Simulation summary

formula, space group, case, functional, remark, result, expt.
triclinic ordered WSe₁.₂₅Te₀.₇₅, P1, "neutral selenium-on-tungsten antisite (Se_{W}) (site 3 of 4), 24-atom host supercell, chemical potentials taken from the elemental phases", DFT-LDA, doubtful: it includes the strain energy of another functional's geometry, E_form 2.76 eV, -
Ge5Si2C3, R3m, "(11-20) surface, 5.2 Å film", DFT-LDA, -, "near-Fermi-level density of states (DOS, window half-width ≈ 0.2 eV) 0.305 states/eV per atom", -
wurtzite ZnS, P63mc, "(10-10) surface, 10.0 Å film", DFT-LDA, -, computed Eg 2.07 eV, "bulk ZnS (2H, P63mc): band gap = 3.91 eV (2 K, gap at Gamma)"
monoclinic Al3 Ga2 In1 N6, Cm, -, MACE-MPA-0 (machine-learned potential), -, formation energy referenced to the Cm phases of InGa₅N₆ and InAl₅N₆ 0.313 meV/atom, -
tetragonal Mo1 O6 Re1, P4mm, "tantalum at the molybdenum position (Ta_{Mo}), 1 out of 4", GGA-PBEsol, -, "near-Fermi-level density of states (DOS, window half-width ≈ 0.4 eV) 0.163 states/eV per atom", -
hexagonal Ca1 Cu1 P1, P6₃/mmc, "magnesium at the copper position (Mg_{Cu}), 1 out of 8", SCAN, doubtful: it includes the strain energy of another functional's geometry, substitutional energy 1.11 eV, -
PdCoSi4, P4/mmm, "Cu substituting for Co, 25% Cu", GGA-PBE, -, cell parameter a 3.847 Å; c lattice constant 5.953 Å; mean dopant-site bond length (CN = 8) 2.425 Å; per-atom volume change ΔV/V0 1.973 %, -
Al1 Sb1, -, "(110) surface plane, slab thickness = 10.9 Å", revPBE+D3, doubtful: it includes the strain energy of another functional's geometry, specific surface energy 0.74 J/m^2, -
tetragonal As1 Cu2, P4/nmm, "(100) surface plane, slab thickness = 3.7 Å", r²SCAN+rVV10, doubtful: it includes the strain energy of another functional's geometry, specific surface energy 0.98 J/m^2, -
monoclinic S1 Sb2 Te2, C2/m, -, PET-MAD-S 1.6+D3(BJ) (machine-learned potential), -, average volume per atom 30.4 Å³/atom, -
WC-type TaC, P6̄m2, -, LDA (VWN), -, "near-Fermi-level density of states (DOS, window half-width ≈ 0.4 eV) 0.748 states/eV per atom", -
monoclinic Cd1 F6 H2 Mg3, C2/m, -, GGA-PBEsol, -, electron band mass 1.53 m_e, -
orthorhombic Mo1 Si6 W2, C222, -, HSE06 hybrid DFT, -, computed Eg 0.36 eV, -
T′-La2CuO4, I4/mmm, "(100) surface, 7.9 Å film", PET-OMat-S (machine-learned potential), -, specific surface energy 0.89 J/m^2, -
monoclinic Ga1 In1 Se1 Te1, Cm, -, PBE+D3(BJ), -, "cell parameter a 16.79 Å; b-axis length 4.056 Å; c lattice constant 6.962 Å; ρ_calc 5.511 g/cm3; nearest-neighbor distance averaged over all atoms 2.619 Å; ∠(a, c) of the conventional cell 96.30 deg", -
hexagonal ordered InTe₀.₅Se₀.₅, P6₃mc, "lead at the indium position (Pb_{In}) (next to 1 In and 3 Te), 1 out of 16", MACE-MPA-0+D3(BJ) (machine-learned potential), -, substitutional energy 0.76 eV, -
monoclinic Mo2 S7 Te1 W2, Cm, "neutral molybdenum self-interstitial (Moᵢ), 24-atom host supercell, chemical potentials taken from the elemental phases", GGA-PBE, doubtful: it includes the strain energy of another functional's geometry, E_form 2.37 eV, -
trigonal Rh1 Ru2, P3̄m1, "(0001) surface plane, slab thickness = 13.2 Å", GGA-PBE, -, specific surface energy 2.84 J/m^2, -
orthorhombic Al1 As3 Ga2, Imm2, "germanium at the arsenic position (Ge_{As}) (next to 2 Al and 2 Ga), 1 out of 15", MACE-MPA-0+D3(BJ) (machine-learned potential), -, substitutional energy 1.17 eV, -
wurtzite ZnSe, -, "(101̄0) surface plane, slab thickness = 3.4 Å", GGA-PBEsol, -, specific surface energy 0.32 J/m^2, "ZnSe (F-43m): surface energy = 0.6 J/m² ((110) face, fracture energy, fracture experiments)"
rhombohedral Al3 Ga1 Lu4 O12, R3, -, MACE-MPA-0 (machine-learned potential), -, GH 83.54 GPa; polycrystalline Young's modulus (Hill) 217.9 GPa; max. Γ phonon freq. (computed cell) 677.5 cm^-1; formation energy referenced to the R32 phases of LuAlO₃ and LuGaO₃ -0.939 meV/atom, -
cubic Mn1 S2, Fd3̄m, "(001) surface plane, slab thickness = 7.0 Å", GGA-PBEsol, -, "near-Fermi-level density of states (DOS, window half-width ≈ 0.2 eV) 0.491 states/eV per atom; spin polarisation near the Fermi level 4.01 %; maximum local spin moment 2.510 Bohr magnetons", -
trigonal ordered Sc₀.₅Al₀.₅N, P3m1, "(112̄0) surface plane, slab thickness = 10.0 Å", WC, -, computed Eg 2.39 eV, -
tetragonal ordered Zr₀.₅Hf₀.₅O₂, I4̄m2, "neutral hafnium vacancy (V_{Hf}), 30-atom host supercell, chemical potentials taken from the elemental phases", MACE-MPA-0 (machine-learned potential), -, E_form 16.32 eV, -
MgPb, C2/m, "(001) surface, 10.7 Å film", r²SCAN+rVV10, -, "near-Fermi-level density of states (DOS, window half-width ≈ 0.2 eV) 0.439 states/eV per atom", -
cubic Mn1 Zn1, Pm3̄m, "(110) surface plane, slab thickness = 8.3 Å", GGA-PBEsol, -, E_vac − EF 4.72 eV, -
tetragonal Ru2 Si2 Y1, I4/mmm, "cerium at the yttrium position (Ce_{Y}), 1 out of 5", r2SCAN meta-GGA, -, substitutional energy 0.24 eV, -
triclinic C3 Hf4 N5 Zr4, P1, "neutral hafnium vacancy (V_{Hf}) (site 4 of 4), periodic cell with 32 atoms", GGA-PBE, -, "near-Fermi-level density of states (DOS, window half-width ≈ 0.4 eV) 0.213 states/eV per atom", -
Ti3TaSi8, C222, "Mn substituting for Ti (site 2 of 2), 1 in 6", PET-OMat-S (machine-learned potential), -, substitutional energy 1.02 eV, -
trigonal C2 Si1 Ti1, P3m1, "(112̄0) surface plane, slab thickness = 6.5 Å", DFT-LDA, -, computed Eg^dir 0.789 eV, -
monoclinic N3 Ti2 Zr1, C2/m, -, GGA-PBEsol, -, heat of formation -1.91 eV per atom, -
orthorhombic Ag1 Ca1, Cmcm, "(100) surface plane, slab thickness = 6.2 Å", GGA-PBE, -, "near-Fermi-level density of states (DOS, window half-width ≈ 0.2 eV) 0.682 states/eV per atom", -